Calculations on the reaction O-H* + Ru(acac)3 → O-Ru(acac)2* + Hacac (Ru(acac)3 = tris(acetylacetonato)ruthenium) at a full inhibitor layer of bis(dimethylamino)dimethylsilane (bound by SiMe2(NMe2)2 + H* → SiC4H12N* + C2H7N; 0.7 per nm²) on methylated amorphous SiO2 with 2.8 Si-CH3/nm² and 1.4 OH/nm² (model of SiOCH) (A = 1.45 nm², P = 10 Pa) with transition-state theory on rev-vdW-DF2//r2SCAN+rVV10 (remark: not checked against measurements; one patch of a glass that a learned potential made; the slab may have a lower form; with estimated vibrations) yield a log10 of the rate constant of the reverse reaction in s⁻¹ at 250 °C of 8.3 and a decadic logarithm of the reaction probability per incident molecule at 250 °C of -24.9.